Simulation summary

Compound & Space group & Method & Result \\
\hline
Ni6SnTe2 & I-4m2 & DFT (r2SCAN) & atomic volume 15.9 A^3/atom \\
orthorhombic Cs$_3$PSe$_4$ & Pnma & diffusion Monte Carlo on cohesion (with LDA's fixed nodes) & diffusion Monte Carlo cohesive energy 3.08 eV per atom \\